bare Ru(0001) surface, RuO4 adsorbed on a full inhibitor layer of 1-hexyne (bound by BuCCH → C6H9* + ½ H2; 6.3 per nm²), less one molecule per cell,, surface cell area 1.57 nm² by transition-state theory on rev-vdW-DF2//r2SCAN+rVV10 (remark: not checked against measurements; it binds more strongly between the inhibitors; the adsorbed precursor is ionized, so this holds only at about one per cell; with estimated vibrations) => Arrhenius E_des for intact molecular desorption at 250 °C 0.59 eV, log10(k_des/s⁻¹) for molecular desorption at 150 °C 8.4, log10(k_des/s⁻¹) for molecular desorption at 250 °C 9.7, log10(k_des/s⁻¹) for molecular desorption at 350 °C 10.6
non-crystalline HfO2 with 6.7 surface OH groups per square nanometer, (cyclopentadienyl)indium adsorbed, surface cell area 1.19 nm² by transition-state theory on ωB97M-V//r2SCAN+rVV10 (remark: not checked against measurements; one patch of a glass that a learned potential made) => Arrhenius E_des for intact molecular desorption at 250 °C 0.85 eV, log10(k_des/s⁻¹) for molecular desorption at 150 °C 5.8, log10(k_des/s⁻¹) for molecular desorption at 250 °C 7.7, log10(k_des/s⁻¹) for molecular desorption at 350 °C 9.0, log10(k_des/s⁻¹) for molecular desorption at 450 °C 9.9
non-crystalline SiO2 with 4.1 surface OH groups per square nanometer, reaction O-H* + Hf(NMe2)4 → O-Hf(NMe2)3* + HNMe2 (Hf(NMe2)4 = tetrakis(dimethylamido)hafnium) at a full inhibitor layer of (dimethylamino)dimethyl(octyl)silane (bound by SiMe2(nOct)(NMe2) + H* → SiC10H23* + C2H7N; 2.8 per nm²), surface cell area 1.45 nm², p = 10 Pa by transition-state theory on HSE06-D3(BJ)//r2SCAN+rVV10 (remark: not checked against measurements; a higher saddle may lie on the way; an unconfirmed saddle; one patch of a glass that a learned potential made; the slab has a lower form; with estimated vibrations) => E_a(from adsorbed state, 250 °C) in the Arrhenius rate law 3.04 eV, log10 of the surface reaction rate constant relative to the adsorbed state, k in s⁻¹, T = 250 °C -19.4, log10 of the reactive uptake coefficient at 250 °C -29.9
bare Cu(111), reaction Ru(acac)2(CO)2 → Ru(acac)(CO)2* + acac* (Ru(acac)2(CO)2 = bis(acetylacetonato)dicarbonylruthenium), 1.48 nm² cell, gas at 10 Pa by transition-state theory on rev-vdW-DF2//r2SCAN+rVV10 (remark: this method missed its lab check on sticking probabilities; a higher saddle may lie on the way) => log10(k_−1/s⁻¹) for the reverse step at 250 °C 8.6
bare Pt(111) surface, reaction Ru(tmm)(CO)3 → Ru(tmm)(CO)2* + CO* (Ru(tmm)(CO)3 = tricarbonyl(trimethylenemethane)ruthenium) at a full inhibitor layer of 3-hexyne (bound by hexyne → C6H9* + ½ H2; 3.0 per nm²), less one molecule per cell,, surface cell area 1.67 nm², p = 10 Pa by transition-state theory on rev-vdW-DF2//r2SCAN+rVV10 (remark: not checked against measurements; from a constrained structure, not a true saddle; the top may be a constrained point on the way into the layer; with estimated vibrations) => E_a(from adsorbed state, 250 °C) in the Arrhenius rate law 0.10 eV, log10 of the surface reaction rate constant relative to the adsorbed state, k in s⁻¹, T = 250 °C 12.6, log10(k_−1/s⁻¹) for the reverse step at 250 °C 3.0, log10 of forward reaction events per site per second at 250 °C, disregarding the reverse reaction -1.3
F-terminated TiN(111) (a full F monolayer on the sites of the next N layer), reaction F* + Hf(NMe2)4 → NMe2* + HfF(NMe2)3 (Hf(NMe2)4 = tetrakis(dimethylamido)hafnium), surface cell area 0.93 nm² by r2SCAN+rVV10 (remark: crowded by its periodic images; the saddle may be that of another motion) => Hf–F separation at the saddle point for the bond that forms 2.01 Å, N–Ti separation at the saddle point for the bond that forms 2.06 Å, d_TS(Hf–N) of the bond cleaved in the reaction 3.30 Å, lower bound on ν_imag of the transition state 23 cm⁻¹, zero-point energy correction to the transition-state energy relative to the separated reactants 0.12 eV
bare W(110) surface, reaction [C4H9S]* + MoO2(acac)2 → acac* + [C4H9S]MoO2(acac) (MoO2(acac)2 = bis(acetylacetonato)dioxomolybdenum) at a full inhibitor layer of butanethiol (bound by BuSH → C4H9S* + ½ H2; 6.1 per nm²), surface cell area 1.48 nm², p = 10 Pa by transition-state theory on r2SCAN+rVV10 (remark: not checked against measurements; from a constrained structure, not a true saddle; its electronic state is in doubt; the final products' energy is unknown; with estimated vibrations) => log10 of the net rate per site in s⁻¹ at 150 °C, for this reaction in the absence of competing ones -85.0, log10 of the net rate per site in s⁻¹ at 250 °C, for this reaction in the absence of competing ones -69.9, log10 of the net rate per site in s⁻¹ at 350 °C, for this reaction in the absence of competing ones -59.6
bare Mo(110) surface, MoCl5 adsorbed on a full inhibitor layer of iodoethane (bound by EtI → C2H5* + I*; 2.6 per nm²), surface cell area 1.54 nm², p = 10 Pa by transition-state theory on rev-vdW-DF2//r2SCAN+rVV10 (remark: not checked against measurements; the inhibitors move aside, over an unknown barrier; with estimated vibrations) => log10(θ) at adsorption-desorption equilibrium for the intact molecule, 400 °C, reactions ignored 0.0